DFT results

tetragonal Ir$_{4}$Sr$_{5}$As$_{4}$Br$_{2}$F$_{4}$ in I4/mmm by r²SCAN → theoretical density 7.64 g cm⁻³, energy relative to competing phases 1 meV/atom, cohesive energy 5.02 eV atom⁻¹, DOS(E$_{F}$) 0.23 per eV per atom
NiHf3S6 in R3, neutral S vacancy by r²SCAN → M$_{tot}$(with vacancy) − M$_{tot}$(pristine) 0.96 Bohr magnetons
trigonal Bi$_{4}$LiS$_{7}$ in P$\bar{3}$m1 by r²SCAN+rVV10 → bulk modulus K 37 GPa
Mg7Hg7ZnMoSe8S8 in Pm by r²SCAN+rVV10 → atomic volume 25.3 Å^3/atom
cubic MoFeSr$_{2}$O$_{6}$(1 1 0) slab by r²SCAN → specific surface energy 1.12 J m-2
rhombohedral Ti$_{4}$HfN$_{5}$ in R$\bar{3}$m, interstitial H atom by r²SCAN → binding energy E$_{b}$ of one inserted H atom -0.96 eV, relaxation volume of one H interstitial 2.4 Å³, difference in total cell magnetic moment (with minus without one interstitial H atom) 0.00 Bohr magnetons
LiCu5As2S8 in Pm, (320) surface by r²SCAN (remark: may be polar) → specific surface energy 0.35 J m-2
trigonal WTl$_{2}$O$_{6}$ in P321 by DD-r²SCANH with spin-orbit coupling → calculated energy gap 2.63 eV
Nb2WAu in P4/nmm by r²SCAN → theoretical density 13.64 g cm⁻³, cohesive energy 6.15 eV atom⁻¹, DOS(E$_{F}$) 0.586 per eV per atom
La3V2N6 in I4/mmm by r²SCAN → formation energy -1.53 eV atom⁻¹
triclinic ReNb$_{7}$Ta$_{7}$IrO$_{40}$ in P1 by r²SCANh → atomic volume 17.4 Å^3/atom
skutterudite Ir$_{2}$Sn$_{3}$Te$_{3}$ in R$\bar{3}$ by r²SCAN+rVV10 → bulk modulus K 98 GPa